DFT results

Crystal & Symmetry & Functional & Volume [Å³ per atom] \\
\hline
Pb2FeIF6 & P321 & r2SCAN+U & 21.5 \\